- (101)-oriented α-cristobalite SiO2 with a single-silanol surface concentration of 4.9 × 10¹⁴ cm⁻², C atom (in C3H8Si; bonded to 2 H and Si) of the adsorbed product of the step O-SiMe3* + H → O-SiMe2(CH2)* + H2 (earlier: SiMe3(NMe2) binds at O-H and loses NMe2 as HNMe2), adsorbed at an areal density of 0.61/nm²: HSE06 ΔSCF on r2SCAN+rVV10 geometries (remark: not checked against measurements; the product may have lower forms; less sure, as electrons probably drifted into a level that the hole pulls down; about the mean of a spin-split line) E_B(C 1s) − E_B(C 1s of C bonded to 3 H and one Si in SiMe3(NMe2) gas) 0.71 eV